Simulation summary

* ordered W0.375Mo0.625 (Pmmm, no. 47), V_W⁰ (next to 6 Mo and 2 W), 32-atom cell, W-rich: DFT-PBEsol (remark: doubtful: it includes the strain energy of another functional's geometry) formation energy 3.64 eV